Computed values

KMnHTe (P3m1)
functional: r²SCAN+rVV10
density: 3.60 g/cm³
energy above competing phases: 88 meV/atom
cohesive energy: 2.91 eV/atom

SmYbHf$_{2}$Si$_{8}$C$_{3}$N$_{11}$ (P1, #1)
functional: r²SCAN
density: 6.20 g/cm³
energy above competing phases: 21 meV/atom